DFT results

Task: estimate the transition-state theory on optB88-vdW//r2SCAN+rVV10 result for the reaction O-H* + HfCpCl3 → O-HfCl3* + CpH (HfCpCl3 = trichloro(cyclopentadienyl)hafnium) on model native oxide of Cu: Cu₂O(100), bridging OH coverage 5.6 per nm² (1.43 nm² cell, gas at 10 Pa) (remark: r2SCAN+rVV10 missed its lab check on sticking probabilities; includes a rearrangement of the surface; with estimated vibrations).
Answer: log10 of the first-order rate constant for reaction of the adsorbed species, in s⁻¹, at 250 °C 5.2

Q: What does PBEsol Born charges give for the cell's unreacted O-H bonds (3, held in place) around the step O-H* + O-SiH3* → (O)2SiH2* + H2 (earlier: SiH3(NiPr2) binds at O-H and loses NiPr2 as HNiPr2) on amorphous SiO2 with 4.1 OH per nm² (1.5 nm² cell) (remark: not checked against measurements; one small patch, and a learned potential made the glass; the product may have lower forms; rough, from few k-points)?
A: The combined infrared band strength of their stretches following the step, for polarisation normal to the surface is 50 km/mol.

Q: What does LC-ωPBE-D3(BJ)/SMD//B3LYP-D4 give for the reaction of NH₃ with Si(OH)F₂–OSiH₃ (model compound for SiO₂) that cleaves the Si–O linkage in aqueous solution (3 further explicit waters, etchant at 1 mol/L, associative path) (remark: this method missed its lab check)?
A: The Gibbs energy of activation at 25 °C taken as the largest increase from the reactants or any preceding minimum on or off the reaction path is 73.5 kJ/mol and the log10 of the reaction rate per bond in 1/s from the Eyring equation at 25 °C with 1 M etchant is -0.1.

Q: What does rev-vdW-DF2//r2SCAN+rVV10 give for GaCl₃/Si(100)-(2×1)-H (one H bonded to each dimer atom) (coverage 0.85 per nm², intact) (remark: not checked against measurements; counts from the monomer, though the vapour can be largely dimers; at best metastable, as a reacted form is lower in r2SCAN+rVV10)?
A: The adsorption energy (negative if bound) is -0.60 eV.

Task: estimate the r²SCAN result for an In atom (neighbours O at 2.07, 2.10, 2.12, 2.22, 2.33 and 2.40 Å; nearest metal Ga at 2.98 Å; 5.49 Å from the defect) at an O vacancy (charge +1; the missing O was bonded to 2 In and 1 Ga; nearest metals In at 2.0 Å, In at 3.0 Å, Ga at 3.1 Å, Ga at 3.2 Å and Ga at 3.3 Å) in In-Ga-O in the amorphous phase (In:Ga at. ratio 1:1) (remark: a learned potential made the glass; this form is never the stable one in HSE06).
Answer: s-orbital spin population in the atom's PAW sphere 0.002 electrons, p component of the local spin magnetization in the PAW sphere 0.001 electrons and d contribution to the atomic spin moment inside the PAW sphere 0.001 electrons

Task: estimate the ωB97M-V//PBE0-D3(BJ) result for the gas-phase reaction GaH2(SH) → GaH + H2S (remark: not checked against measurements).
Answer: one-step enthalpy of the transition state relative to the reactants at 298 K 239.2 kJ/mol, one-step Gibbs energy of the transition state relative to the reactants at 298 K and 1 bar 235 kJ/mol, one-step Gibbs energy of the transition state relative to the reactants at 500 K and 1 bar 232 kJ/mol and one-step Gibbs energy of the transition state relative to the reactants at 700 K and 1 bar 230 kJ/mol

Task: estimate the r2SCAN+rVV10 result for trimethyl(pyrrolidino)silane adsorbed on hydroxylated monoclinic HfO2(-111), with 2.3 terminal OH and 2.3 bridging OH per nm² (coverage 0.76 per nm², intact) (remark: not checked against measurements).
Answer: adsorption energy (negative if bound) -1.37 eV

Task: estimate the RPBE//rev-vdW-DF2 result for Si(CH₃)₃* → Si(CH₃)₂* + CH₃* on Ru(0001).
Answer: barrier height from the adsorbed reactant to the transition state 0.22 eV

Q: What does r2SCAN+rVV10 give for single Sb atom on freestanding 1H-MoSe₂ monolayer with one Se vacancy in the top Se layer (where it lands from below) (remark: this method missed its lab check)?
A: The z coordinate relative to the sheet's mid-plane is -4.21 Å.

Task: estimate the GGA-PBEsol result for Ruddlesden-Popper Sr3Ti2O7 with 2 La for Sr and 2 Sc for Ti in 2 formula units (lowest arrangement found, stress-free, space group P-1) (remark: not checked against measurements).
Answer: computed energy band gap 2.92 eV

Task: estimate the B2GP-PLYP-D3(BJ)//ωB97X-D3(BJ) result for the splitting of a free GaH₂I molecule into neutral GaH₂ and I fragments (remark: not checked against measurements).
Answer: 0 K bond dissociation energy 3.32 eV

Q: What does a collision-limit estimate on PBE0-D3(BJ) give for the gas-phase reaction Co(MeCp)(C2H4)2 → Co(C2H4)2 + MeCp (remark: not checked against measurements)?
A: The upper limit of log10 k∞ (k∞ in s⁻¹) at 200 °C is -7.1, the upper limit of log10 k∞ (k∞ in s⁻¹) at 300 °C is -2.2 and the upper limit of log10 k∞ (k∞ in s⁻¹) at 400 °C is 1.2.

Task: estimate the B2GP-PLYP-D3(BJ)//ωB97X-D3(BJ) result for gaseous BHMeCl (name: chloro(methyl)borane) (remark: not checked against measurements; the ion is at best metastable).
Answer: adiabatic electron affinity -0.31 eV and VDE of the anion 0.42 eV

Q: What does r²SCAN give for Nb solute atom at the [11̄0]-axis Σ3 symmetric tilt CSL boundary on the (112) plane of bcc Mo (one solute atom per 0.73 nm²) (remark: not checked against measurements)?
A: The FS segregation energy with the solute in its most stable site on either fracture surface, substitutional site in bulk Mo as zero (negative = bound) is -0.11 eV.

Task: estimate the RPBE//rev-vdW-DF2 result for ZrSi₂(130) surface (space group Cmcm, orthorhombic) (outer planes as cut: Si/Zr/Si/Si at depths of 0.0/0.1/0.3/1.7 Å, axes: 3.7 × 14.8 × 3.7 Å) (remark: not checked against measurements).
Answer: surface energy σ 2.17 J/m²

Q: What does r2SCAN+rVV10 with HSE06 band edges give for an Al interstitial in orthorhombic GeSe (remark: a lower state may be missing)?
A: The (3+/+) level relative to the valence band maximum is 0.47 eV and the (3+/+) level's depth below the conduction band minimum is 0.88 eV.

Q: What does PBEsol on rescaled r2SCAN geometries give for a freestanding 0.75 nm thick membrane with (101) surface orientation, made of CuAl₂ (space group I4/mcm, tetragonal) (12 atomic layers, both faces Al-terminated and cut 0.34 Å above the next Cu layer, with 4.3 H atoms/nm² adsorbed in an ordered layer on the top face) (remark: this method missed its lab check on elements' work functions)?
A: The average work function of the top and bottom surfaces is 4.47 eV.

Task: estimate the r2SCAN+rVV10 on rescaled rev-vdW-DF2 geometries result for Ni in place of one Si atom in the top plane of the Si-terminated tetragonal WSi2(112) surface (remark: the same calculation in rev-vdW-DF2 missed its lab check on pure metals; metastable, as the impurity lies lower away from the site).
Answer: substitution energy relative to bulk Si and ferromagnetic bulk Ni 0.70 eV and seg. energy (ref. like site at depth 4.4 Å, negative favors this site) -0.86 eV

Q: What does scalar-relativistic PBE0 give for an isolated neutral O–Cs atom pair (lowest electronic state found, relative to the separate atoms) (remark: not checked against measurements)?
A: The pair potential V(r) at r = 0.2 Å is 7987.3 eV, the pair potential V(r) at r = 0.25 Å is 4920.1 eV, the pair potential V(r) at r = 0.3 Å is 3251.1 eV, the pair potential V(r) at r = 0.35 Å is 2267.1 eV, the pair potential V(r) at r = 0.4 Å is 1625.8 eV and the pair potential V(r) at r = 0.45 Å is 1179.5 eV.

Task: estimate the ωB97M(2)//PBE0-D3(BJ) result for the gas-phase reaction Al(iBu)3 + H2O → Al(iBu)2(OH) + isobutane (remark: not checked against measurements; the reactants first form a complex; the barrier from the reactants' complex may be much higher).
Answer: ΔH‡ (298 K), one step, relative to separated reactants -6.2 kJ/mol

Q: What does r²SCAN give for polar orthorhombic (Pca21) ZrO2 with uncompensated vacancies on 4.69% of the O sites (stress-free, Zr32O61 cell, single domain, axis 1 the long one and 3 along the polarization as counted from fluorite) (remark: not checked against measurements)?
A: The elastic stiffness coefficient c11 (Voigt notation) is 350 GPa, the elastic stiffness coefficient c22 (Voigt notation) is 361 GPa, the elastic stiffness coefficient c33 (Voigt notation) is 325 GPa, the elastic stiffness coefficient c23 (Voigt notation) is 113 GPa, the elastic stiffness coefficient c13 (Voigt notation) is 102 GPa and the elastic stiffness coefficient c12 (Voigt notation) is 140 GPa.

Task: estimate the HSE06+rVV10 on r2SCAN+rVV10 geometries result for one Cu atom adsorbed on freestanding graphene with an SW defect (remark: not checked against measurements).
Answer: through-sheet diffusion barrier from where the atom lands 4.97 eV

Task: estimate the ωB97M-V/C-PCM//B3LYP-D4 result for the reaction of H₂SO₄ with MoO₂(OH)–OMoO₂OH (model compound for MoO₃) that cleaves the Mo–O linkage in aqueous solution (3 further explicit waters, etchant at 1 mol/L, its parts already together, a path on which the metal first binds the new group) (remark: this method missed its lab check; includes the metal's uptake of water; the metal may hold too few waters; forms with a further bridge, which can be much lower, were left out).
Answer: relative Gibbs energy of the pre-reactive complex (25 °C, separated reactants as zero) 23.2 kJ/mol, G_rel of the 1st TS (forming Mo–O bond, 25 °C, zero at separated reactants) 61.5 kJ/mol, G_rel of the intermediate after coordination of a new non-water ligand to the metal and before bond cleavage (25 °C, reference: separated reactants) -30.8 kJ/mol and relative Gibbs energy of the post-reaction complex (25 °C, separated reactants as zero) 42.1 kJ/mol

Task: estimate the r²SCAN result for N on O's site next to N on O's site in InGaZnO4 (space group P2/m) (Ga and Zn ordered in rows, charge +1, Ci but nearly C2h symmetry, local vibrational mode: the highest of 3 found about its light atoms, mainly a stretch of N-N) (remark: the defect has a further local mode, which wasn't calculated).
Answer: KE(N)/KE(mode) for one of the defect's two N atoms 0.50 and fraction of the mode's kinetic energy on the other of the two defect N atoms 0.50